Computed values

crystal, space group, system, theory, defect formation enthalpy ΔHf [eV]
ordered Sn0.5Si0.5HfO4, "Imm2, orthorhombic", "neutral V_{O} (site 4 of 4), 24-atom host supercell, chemical potentials taken from the elemental phases", GGA-PBEsol, 4.16